Crystal	Space group	Case	Method	Atomic volume [Å³/atom]
In3Al3P2As4	P3m1	+0.75% biaxial strain in the (0001) plane	r²SCAN	25.0